DFT results

LDA run on Hf2SrBaO6 (P4/mmm), +6.75% shear strain between [001] and [110] finished: hole conductivity effective mass (directional harmonic mean) = 1.284 mₑ
r2SCAN run on TiZrSr2O6 (I4/m), -2.25% uniaxial strain along [110], other dimensions held (remark: doubtful) finished: hole conductivity effective mass (directional harmonic mean) = 2.062 mₑ
PBEsol run on Zn5MgS6 (R3) finished: hole conductivity effective mass (directional harmonic mean) = 0.472 mₑ
PBEsol run on Ta3SbN4O4 (Cm) (remark: doubtful) finished: hole conductivity effective mass (directional harmonic mean) = 1.161 mₑ
r2SCAN run on Ti3SrPb2O9 (Amm2) finished: hole conductivity effective mass (directional harmonic mean) = 0.748 mₑ
PW91 run on cubic perovskite AlYO3 (Pm-3m) finished: hole conductivity effective mass (directional harmonic mean) = 0.755 mₑ
GFN1-xTB (tight binding) run on Sn2SiGe7C10 (C2), +0.75% shear strain between [100] and [001] finished: hole conductivity effective mass (directional harmonic mean) = 0.577 mₑ, strain energy = 0.298 meV/atom, τ = 1.022 GPa
LDA run on cubic ZrBaO3 (Pm-3m) (remark: doubtful) finished: hole conductivity effective mass (directional harmonic mean) = 1.182 mₑ